1. Ba4PtTi2O10 (Cmce), N on O's site, site 16g at 0.23 0.11 0.96: r²SCAN with HSE06 band edges ZPL of the conduction-band-to-defect transition (initial charge state 0) 1.95 eV, Franck–Condon relaxation energy on electron trapping by the 0 charge state 0.91 eV, mean energy of the phonons coupled to electron capture by a center of charge 0 57 meV, lower-bound estimate of the Huang–Rhys parameter S for electron trapping in charge state 0 16.1, classical NMP barrier (e⁻ capture, initial charge state 0) 0.29 eV, PL band maximum ħω_max for radiative capture of a CBM electron in charge state 0 1.04 eV